clean (111) surface of rhodium, surface Rh atom (bonded to 9 Rh, and to Ta of the adsorbate; 0.1 Å above the adsorbate-free surface's top heavy atom) beside the adsorbed product of the step TaCl5 → TaCl4* + Cl*, θ = 1.01 nm⁻² by r2SCAN ΔSCF on r2SCAN+rVV10 geometries (remark: its lab check passed, but had no case like this; the product may have lower forms) => E_B(Rh 3d5/2) (E_F = 0, calibrated to one experimental line) 307.39 eV, ΔBE(Rh 3d5/2) vs. the substrate peak 0.17 eV, Rh 3d5/2 CLS in the initial-state approximation, relative to the substrate peak -0.21 eV, core-hole screening contribution to the Rh 3d5/2 BE shift relative to the substrate signal 0.38 eV